Calculated properties

formula & symmetry & case & functional & remark & result \\
\hline
orthorhombic TlCuZrSe$_{3}$ & Cmcm & neutral Zr-on-Tl antisite, 36-atom supercell & r2SCAN meta-GGA & - & mean outward shift of the defect site's first shell of neighbours -0.003 Å; largest shift of a host atom 0.436 Å \\
rhombohedral Mo$_{6}$TlS$_{8}$ & R$\bar{3}$ & Cl on the S site (3-fold site), 1 out of 16 & GFN1-xTB (tight binding) & - & density of states within about 0.4 eV of the Fermi level 0.996 states/eV per atom \\
Ag4Zn2Al & Cmmm & neutral Ag interstitial, 28-atom cell & rMS-RPBEl & doubtful: the cells may differ in a second way, such as a distortion that only some of them made, so their differences needn't come from the stated change & density of states within about 0.4 eV of the Fermi level 0.253 states/eV per atom \\
cubic Pt$_{7}$Cu & Fm$\bar{3}$m & Bi on the Cu site, 1 out of 4 & rev-vdW-DF2 & doubtful: it includes the strain energy of another functional's geometry & substitution energy 1.15 eV \\
α-zirconium monosilicide & - & - & HSE03 & - & density of states within about 0.2 eV of the Fermi level 0.213 states/eV per atom \\
Sr2ScRuO6 & R-3 & neutral Li interstitial, 30-atom cell, from the pure elements & r2SCAN+D3(BJ) & not the ground state; doubtful: it includes the strain energy of another functional's geometry & formation energy -0.47 eV \\
MgCd4Se5 & Cm & (010) surface, 4.3 Å film & PET-OMat-S+D3(BJ) (machine-learned potential) & - & surface energy 0.43 J/m2 \\
tetragonal Ac$_{2}$La$_{4}$O$_{8}$IBr & I4/mmm & - & DD-r2SCANH & - & computed band gap 4.92 eV \\
orthorhombic Ca$_{3}$PbH$_{2}$ & Cmcm & - & HSEsol & - & computed band gap 0.48 eV \\
hexagonal Ta$_{3}$CN$_{2}$ & P$\bar{6}$m2 & Si on the C site, Si doping level: 25% & mTASK & - & density of states within about 0.4 eV of the Fermi level 0.281 states/eV per atom \\
tetragonal zinc tin antimonide & I$\bar{4}$2d & Cd on the Sn site, 1 out of 8 & r2SCAN+SOC & doubtful: it includes the strain energy of another functional's geometry & substitution energy 0.49 eV \\
trigonal Pt$_{2}$SbSe$_{3}$ & P$\bar{3}$ & As on the Sb site, 1 out of 6 & r2SCAN meta-GGA & - & lattice constant a 7.664 Å; lattice constant c 5.029 Å; mean distance from the doped site to its 6 nearest neighbours 2.905 Å; change in volume per atom -0.850 % \\
orthorhombic HfZr$_{5}$N$_{3}$ & Cmmm & - & vdW-DF2 & - & density of states within about 0.4 eV of the Fermi level 0.519 states/eV per atom \\
V8Au & I4/mmm & - & PET-OMat-S (machine-learned potential) & - & formation energy -0.05 eV/atom \\
rhombohedral MnB$_{2}$TiO$_{6}$ & R$\bar{3}$ & neutral Li interstitial, 40-atom host supercell, chemical potentials taken from the elemental phases & r2SCAN meta-GGA & doubtful: the run may have ended in a false, metastable or unconverged electronic or spin state & formation energy 0.14 eV \\
orthorhombic plumbic oxide & Pnma & Br on the O site (4-fold site), 1 out of 16 & mTASK & - & density of states within about 0.4 eV of the Fermi level 0.077 states/eV per atom \\
MnFe2Pt8 & C2/m & (001) surface, 11.8 Å film & HSE06 hybrid DFT & - & computed band gap 0.00 eV \\
Cd5HgSe6 & R3 & Sb substituting for Se (site 3 of 4), 1 in 12 & r2SCAN+D3(BJ) & - & substitution energy 2.49 eV \\
hexagonal vanadium(IV) selenide & P6$_{3}$/mmc & sheet, 4-layer slab & r2SCAN+D3(BJ) & - & computed band gap 0.00 eV \\
monoclinic Zr$_{6}$FeZn & C2/m & - & HISS & - & density of states within about 0.4 eV of the Fermi level 0.690 states/eV per atom; spin polarisation near the Fermi level 5.31 %; largest spin moment on one atom 2.918 μB \\
orthorhombic Cs$_{2}$Ni$_{3}$S$_{4}$(110) surface & Fmmm & 10.1 Å thick film & r2SCAN meta-GGA & - & ionization energy 3.58 eV \\
tetragonal AuSn$_{5}$Sb$_{4}$(100) surface & I4/mmm & 6.4 Å thick film & r2SCAN+SOC & doubtful & density of states within about 0.2 eV of the Fermi level 0.432 states/eV per atom \\
monoclinic Cs$_{2}$WO$_{2}$F$_{4}$ & C2/m & - & DFT (PBEsol) & - & computed widest gap near the Fermi level 2.453 eV; computed gap between filled and empty levels 2.453 eV \\
monoclinic potassium manganese trichloride(001) surface & P2$_{1}$/m & 8.0 Å thick film & HISS & not the ground state & largest spin moment on one atom 4.530 μB \\
orthorhombic AuCu$_{2}$Zn(110) surface & Pmm2 & 6.5 Å thick film & vdW-DF-C09 & - & work function 4.68 eV \\
Heusler HfCu$_{2}$Al & - & Au on the Cu site, 1 out of 16 & AM05 & - & density of states within about 0.4 eV of the Fermi level 0.298 states/eV per atom \\
trigonal Ge$_{2}$Te$_{3}$ & P$\bar{3}$1m & - & r2SCAN+rVV10 & - & volume 29.5 Å³/atom \\
cubic ZrNbMoIr & F$\bar{4}$3m & neutral Zr-on-Ir antisite, 32-atom supercell & HSE03 & - & density of states within about 0.4 eV of the Fermi level 0.399 states/eV per atom \\
monoclinic Ca$_{2}$AlBiO$_{6}$(010) surface & P2$_{1}$/c & 8.4 Å thick film & r2SCAN meta-GGA & - & ionization energy 6.05 eV \\
monoclinic Y$_{2}$ZnSn(010) surface & P2$_{1}$/m & 8.4 Å thick film & r2SCAN+D3(BJ)-ATM & - & surface energy 1.28 J/m2 \\
triclinic Tl$_{3}$Cu$_{3}$Ta$_{2}$S$_{8}$ & P1 & Zn on the Cu site (site 2 of 2), 1 out of 6 & r2SCAN meta-GGA & - & lattice constant a 5.609 Å; lattice constant b 7.334 Å; lattice constant c 10.24 Å; mean distance from the doped site to its 4 nearest neighbours 2.352 Å; change in volume per atom 0.112 % \\
CaY2Pd & P4/mmm & (110) surface, 7.5 Å film & r2SCAN meta-GGA & - & density of states within about 0.2 eV of the Fermi level 0.906 states/eV per atom \\